As2B3Ga3N4 (Cm) by DFT (LDA) (remark: doubtful: it includes the strain energy of another functional's geometry) -> energy of mixing ΔE_mix (reference states: GaBN2 and GaBAs2, both in space group P3m1) 238.5 meV atom⁻¹